{"compound": "MgSc3C", "space_group": "Pm-3m", "method": "r²SCAN", "colour CIELAB (L*)": 77, "colour CIELAB (a*)": -2, "colour CIELAB (b*)": 1, "colour CIELAB (C*)": 2}
{"compound": "ZnMgLaGe2", "space_group": "I-4m2", "method": "r²SCAN", "colour CIELAB (L*)": 79, "colour CIELAB (a*)": 0.00, "colour CIELAB (b*)": 5, "colour CIELAB (C*)": 5}
{"compound": "Sn2RhY", "space_group": "Cmcm", "method": "r²SCAN", "colour CIELAB (L*)": 74, "colour CIELAB (a*)": 2, "colour CIELAB (b*)": 4, "colour CIELAB (C*)": 4}
{"compound": "Ca2AgAu", "space_group": "Pmc21", "method": "r²SCAN", "colour CIELAB (L*)": 82, "colour CIELAB (a*)": 1, "colour CIELAB (b*)": 2, "colour CIELAB (C*)": 2}
{"compound": "CaLaSn4", "space_group": "Cmcm", "method": "r²SCAN", "colour CIELAB (L*)": 83, "colour CIELAB (a*)": 2, "colour CIELAB (b*)": 2, "colour CIELAB (C*)": 2}
{"compound": "TbRhSi3", "space_group": "I4mm", "method": "r²SCAN", "colour CIELAB (L*)": 79, "colour CIELAB (a*)": 2, "colour CIELAB (b*)": 1, "colour CIELAB (C*)": 2}
{"compound": "GaMgCe", "space_group": "P-62m", "method": "r²SCAN", "colour CIELAB (L*)": 82, "colour CIELAB (a*)": 0.00, "colour CIELAB (b*)": 4, "colour CIELAB (C*)": 4}
{"compound": "Pt4Sc3Ca", "space_group": "P4/mmm", "method": "r²SCAN", "colour CIELAB (L*)": 80, "colour CIELAB (a*)": -4, "colour CIELAB (b*)": 25, "colour CIELAB (C*)": 25}
{"compound": "Al12Zn7Ag", "space_group": "R-3", "method": "r²SCAN", "colour CIELAB (L*)": 96, "colour CIELAB (a*)": 0.00, "colour CIELAB (b*)": 1, "colour CIELAB (C*)": 1}
{"compound": "InRh2Sc2", "space_group": "Immm", "method": "r²SCAN", "colour CIELAB (L*)": 75, "colour CIELAB (a*)": -2, "colour CIELAB (b*)": 0.00, "colour CIELAB (C*)": 2}
{"compound": "Co6TiSi6", "space_group": "P6/mmm", "method": "r²SCAN", "colour CIELAB (L*)": 70, "colour CIELAB (a*)": 2, "colour CIELAB (b*)": -1, "colour CIELAB (C*)": 3}
{"compound": "Ti4C2SeS", "space_group": "P-6m2", "method": "r²SCAN", "colour CIELAB (L*)": 71, "colour CIELAB (a*)": 3, "colour CIELAB (b*)": 10, "colour CIELAB (C*)": 11}